Within ωB97X-D3(BJ), gaseous MgCpCl (name: chloro(cyclopentadienyl)magnesium) is found to have a Mg–C distance (center to ligand) of 2.290 Å, a Mg–Cl interatomic distance of 2.188 Å and an angle subtended at Mg by Cl and the cyclopentadienyl ring centre of 180 deg.